Calculated properties

Within DD-r2SCANH with spin-orbit coupling, spinel CdAl$_2$Se$_4$ is found to have an energy by which the lowest direct gap exceeds the band gap with the DD-r2SCANH functional of 0.00 eV.

Within DD-r2SCANH with spin-orbit coupling, BaSrLuBiO$_6$ (space group Pc) is found to have an energy by which the lowest direct gap exceeds the band gap with the DD-r2SCANH functional of 0.27 eV.

ordered K$_{0.5}$Li$_{0.5}$F (space group P4/nmm) was studied in DD-r2SCANH, where its energy by which the lowest direct gap exceeds the band gap with the DD-r2SCANH functional equals 0.24 eV.

Pb$_3$HgNb$_2$O$_9$ (space group Cm) was studied in DD-r2SCANH with spin-orbit coupling, where its energy by which the lowest direct gap exceeds the band gap with the DD-r2SCANH functional equals 0.07 eV.